Computed values

r2SCAN+rVV10 gives trigonal Nb3TeI7 [P3m1] a cell volume per atom of 32 Å^3/atom.